Computed values

Q: What does harmonic transition-state theory on r²SCAN+rVV10//rev-vdW-DF2 give for Al(CH₃)₃F* dissociation into Al(CH₃)₂F* and CH₃* on Mo(321) (remark: the same calculation in rev-vdW-DF2 missed its lab check on barriers; a bond is so stretched that an adsorbate may be little more than its pieces; the barrier may be far too high, as the path may not begin at the reactant's lowest pose; the path may not begin at the reactant's pose)?
A: The log10 of the forward rate constant in s⁻¹ (200 °C) is 9.4, the log10 of the forward rate constant in s⁻¹ (300 °C) is 10.2 and the log10 of the forward rate constant in s⁻¹ (400 °C) is 10.7.

Task: estimate the harmonic transition-state theory on rev-vdW-DF2 result for the reaction cyclo[C(C(CH)(CH3))CHCHC(CH2)CHCH]* + O* → cyclo[C(C(C)(CH3))CHCHC(CH2)CHCH]* + OH* on Ru(10-11) (remark: this method missed its lab check on barriers).
Answer: log10 of the forward rate constant in s⁻¹ (200 °C, per site at unit coverages) -0.8, log10 of the forward rate constant in s⁻¹ (300 °C, per site at unit coverages) 1.6, log10 of the forward rate constant in s⁻¹ (400 °C, per site at unit coverages) 3.4 and log10 of the backward rate constant in s⁻¹ (300 °C, per site at unit coverages) 4.0

Task: estimate the harmonic transition-state theory on r²SCAN+rVV10//rev-vdW-DF2 result for the reaction SiHN(C(CH3)(NCH3))(CH3)* → SiN(C(CH3)(NCH3))(CH3)* + H* on Rh(111) (remark: the same calculation in rev-vdW-DF2 missed its lab check on barriers; no saddle, as the path falls straight to the products; the slab's lower magnetic state isn't used).
Answer: log10 of the forward rate constant in s⁻¹ (200 °C) 12.8, log10 of the forward rate constant in s⁻¹ (300 °C) 12.8, log10 of the forward rate constant in s⁻¹ (400 °C) 12.8 and log10 of the backward rate constant in s⁻¹ (300 °C, per site at unit coverages) 10.0

Task: estimate the harmonic transition-state theory on optB88-vdW//rev-vdW-DF2 result for H loss from cyclo[CH₂CH₂CH₂CHCH]* to the surface, giving cyclo[CH₂CH₂CHCHCH]* + H*, on Cu(111) (remark: the same calculation in rev-vdW-DF2 missed its lab check on barriers).
Answer: log10 of the forward rate constant in s⁻¹ (200 °C) 1.0, log10 of the forward rate constant in s⁻¹ (300 °C) 3.1, log10 of the forward rate constant in s⁻¹ (400 °C) 4.6, log10 of the backward rate constant in s⁻¹ (300 °C, per site at unit coverages) 8.8 and log10 of the reaction probability per collision from the gas (300 °C) -8.0

Task: estimate the harmonic transition-state theory on rev-vdW-DF2 result for the reaction CH₂* + O* → CH* + OH* on the Ir(111) surface (remark: this method missed its lab check on barriers).
Answer: log10 of the forward rate constant in s⁻¹ (200 °C, per site at unit coverages) 0.7, log10 of the forward rate constant in s⁻¹ (300 °C, per site at unit coverages) 2.9, log10 of the forward rate constant in s⁻¹ (400 °C, per site at unit coverages) 4.5 and log10 of the backward rate constant in s⁻¹ (300 °C, per site at unit coverages) -1.2